rev-vdW-DF2 predicts that the reaction NiCp2(g) + 10 H2O2(g) → Ni(s) + 10 CO2(g) + 15 H2(g) (remark: this method missed its lab check, putting depositions too far uphill) has a ΔE_rxn (electronic) of -27.48 eV, a thermodynamic driving force as ΔG of reaction at 200 °C, each gas at 1 bar of -37.89 eV, a thermodynamic driving force as ΔG of reaction at 300 °C, each gas at 1 bar of -39.49 eV and a thermodynamic driving force as ΔG of reaction at 400 °C, each gas at 1 bar of -41.10 eV.
RPBE//rev-vdW-DF2 predicts that the reaction NiCp(NO)(g) + 2 SiH2I2(g) → NiSi(s) + CpH(g) + SiI4(g) + 1/2 H2(g) + 1/2 N2(g) + H2O(g) (remark: this method missed its lab check, putting depositions too far uphill) has a ΔE_rxn (electronic) of -3.10 eV, a thermodynamic driving force as ΔG of reaction at 200 °C, each gas at 1 bar of -3.42 eV, a thermodynamic driving force as ΔG of reaction at 300 °C, each gas at 1 bar of -3.51 eV and a thermodynamic driving force as ΔG of reaction at 400 °C, each gas at 1 bar of -3.61 eV.
r2SCAN+rVV10//rev-vdW-DF2 gives the reaction Ti(N(CH3)2)3Cp(g) + 2 SiH3Cl(g) → TiSi2(s) + CpH(g) + 3 CH3NCH2(g) + 3 H2(g) + 2 HCl(g) (remark: this method missed its lab check, putting depositions too far uphill) a ΔE_rxn (electronic) of 6.11 eV, a thermodynamic driving force as ΔG of reaction at 200 °C, each gas at 1 bar of 1.65 eV, a thermodynamic driving force as ΔG of reaction at 300 °C, each gas at 1 bar of 0.83 eV and a thermodynamic driving force as ΔG of reaction at 400 °C, each gas at 1 bar of 0.02 eV.
rev-vdW-DF2 gives the reaction Ta(CH3)3Cl2(g) + (CH3)2NNH2(g) → TaN(s) + HCN(g) + H2(g) + 4 CH3(g) + 2 HCl(g) (remark: this method missed its lab check, putting depositions too far uphill) a ΔE_rxn (electronic) of 6.99 eV, a thermodynamic driving force as ΔG of reaction at 200 °C, each gas at 1 bar of 2.15 eV, a thermodynamic driving force as ΔG of reaction at 300 °C, each gas at 1 bar of 1.33 eV and a thermodynamic driving force as ΔG of reaction at 400 °C, each gas at 1 bar of 0.51 eV.
RPBE//rev-vdW-DF2 predicts that the reaction Al(CH3CH(CH2)CH3)3(g) + Ru(C6H6)(chd)(g) → RuAl(s) + 2 C6H6(g) + 3 CH3C(CH2)CH3(g) + 5/2 H2(g) (chd: 1,3-cyclohexadiene) (remark: this method missed its lab check, putting depositions too far uphill) has a ΔE_rxn (electronic) of -1.22 eV, a thermodynamic driving force as ΔG of reaction at 200 °C, each gas at 1 bar of -5.61 eV, a thermodynamic driving force as ΔG of reaction at 300 °C, each gas at 1 bar of -6.39 eV and a thermodynamic driving force as ΔG of reaction at 400 °C, each gas at 1 bar of -7.17 eV.
rev-vdW-DF2 predicts that the deposition of ZrSi2(s) from 3 ZrI4(g), 2 SiCl4(g) and 6 H2(g) with release of 2 ZrCl4(g) and 12 HI(g) (remark: this method missed its lab check, putting depositions too far uphill) has a ΔE_rxn (electronic) of 8.09 eV, a thermodynamic driving force as ΔG of reaction at 200 °C, each gas at 1 bar of 5.42 eV, a thermodynamic driving force as ΔG of reaction at 300 °C, each gas at 1 bar of 4.94 eV and a thermodynamic driving force as ΔG of reaction at 400 °C, each gas at 1 bar of 4.47 eV.
optB88-vdW//rev-vdW-DF2 gives the reaction 2 NiCp2(g) + 3 AlI3(g) + 13/2 H2(g) → Ni2Al3(s) + 4 CpH(g) + 9 HI(g) (remark: this method missed its lab check, putting depositions too far uphill) a ΔE_rxn (electronic) of 3.78 eV, a thermodynamic driving force as ΔG of reaction at 200 °C, each gas at 1 bar of 2.70 eV, a thermodynamic driving force as ΔG of reaction at 300 °C, each gas at 1 bar of 2.45 eV and a thermodynamic driving force as ΔG of reaction at 400 °C, each gas at 1 bar of 2.23 eV.
rev-vdW-DF2 gives the reaction 2 WOCl4(g) + 3 SiH4(g) → W(s) + WO2Cl2(g) + 3 SiCl2(g) + 6 H2(g) (remark: this method missed its lab check, putting depositions too far uphill) a ΔE_rxn (electronic) of 1.28 eV, a thermodynamic driving force as ΔG of reaction at 200 °C, each gas at 1 bar of -2.27 eV, a thermodynamic driving force as ΔG of reaction at 300 °C, each gas at 1 bar of -2.94 eV and a thermodynamic driving force as ΔG of reaction at 400 °C, each gas at 1 bar of -3.61 eV.
rev-vdW-DF2 gives the reaction 5 MoCl5(g) + 3/2 Si2Cl6(g) + 17 H2(g) → Mo5Si3(s) + 34 HCl(g) (remark: this method missed its lab check, putting depositions too far uphill) a ΔE_rxn (electronic) of 6.81 eV, a thermodynamic driving force as ΔG of reaction at 200 °C, each gas at 1 bar of -0.39 eV, a thermodynamic driving force as ΔG of reaction at 300 °C, each gas at 1 bar of -1.89 eV and a thermodynamic driving force as ΔG of reaction at 400 °C, each gas at 1 bar of -3.36 eV.
r2SCAN+rVV10//rev-vdW-DF2 gives the reaction 1/3 [CuCl]3(g) + 1/2 CH3CH(CH3)OH(g) → Cu(s) + 1/2 CH3C(CH3)O(g) + HCl(g) (remark: this method missed its lab check, putting depositions too far uphill) a ΔE_rxn (electronic) of 0.09 eV, a thermodynamic driving force as ΔG of reaction at 200 °C, each gas at 1 bar of -0.44 eV, a thermodynamic driving force as ΔG of reaction at 300 °C, each gas at 1 bar of -0.53 eV and a thermodynamic driving force as ΔG of reaction at 400 °C, each gas at 1 bar of -0.62 eV.
rev-vdW-DF2 predicts that the reaction HfI4(g) + 5 SiHCl3(g) → HfSi(s) + 4 SiCl3I(g) + H2(g) + 3 HCl(g) (remark: this method missed its lab check, putting depositions too far uphill) has a ΔE_rxn (electronic) of 3.24 eV, a thermodynamic driving force as ΔG of reaction at 200 °C, each gas at 1 bar of 2.15 eV, a thermodynamic driving force as ΔG of reaction at 300 °C, each gas at 1 bar of 1.94 eV and a thermodynamic driving force as ΔG of reaction at 400 °C, each gas at 1 bar of 1.74 eV.
r2SCAN+rVV10//rev-vdW-DF2 gives the reaction Pt(acac)2(g) + 3/2 SiH(CH3)3(g) → Pt(s) + 3/2 SiH3OC(CH3)(CHC(CH3)(O))(g) + 1/2 CH3C(CH2)OH(g) + 5/2 C2H4(g) + 1/2 HCHO(g) (acac: acetylacetonate) (remark: this method missed its lab check, putting depositions too far uphill) a ΔE_rxn (electronic) of 3.61 eV, a thermodynamic driving force as ΔG of reaction at 200 °C, each gas at 1 bar of 1.41 eV, a thermodynamic driving force as ΔG of reaction at 300 °C, each gas at 1 bar of 1.02 eV and a thermodynamic driving force as ΔG of reaction at 400 °C, each gas at 1 bar of 0.63 eV.